Simulation summary

According to MACE-MPA-0 (machine-learned potential), Lu2Cu2SrPbS6 (space group Amm2) (remark: without LO-TO splitting) has a top optical phonon of 292 cm-1. According to GGA-PBEsol, FeNi4Cu2 (space group C2/m, #12) (remark: without LO-TO splitting) has a top optical phonon of 284 cm-1. At the SevenNet-l3i5+D3(BJ) (machine-learned potential) level, CsAlSe2 (space group C2/c, #15) (remark: without LO-TO splitting) shows a top optical phonon of 404 cm-1. At the PET-OMat-S (machine-learned potential) level, NbWIrCu (space group Pmm2, #25) (remark: without LO-TO splitting) shows a top optical phonon of 235 cm-1. According to SevenNet-l3i5 (machine-learned potential), Ba2SnBi2 (space group Ibam) (remark: doubtful: it relaxed to a cell whose proportions differ from the given one's by over 8%; without LO-TO splitting) has a top optical phonon of 98 cm-1. At the GGA-PBEsol level, ScAgGe2 (space group P4/nmm, #129) (remark: without LO-TO splitting) shows a top optical phonon of 236 cm-1. At the PET-OMat-S (machine-learned potential) level, PbSn2S3 (space group P-3m1, #164) (in the PbSn2Se3 lattice) (remark: without LO-TO splitting) shows a top optical phonon of 198 cm-1. According to GGA-PBEsol, Ti5W4Al (space group P4/mmm, #123) (remark: without LO-TO splitting) has a top optical phonon of 318 cm-1.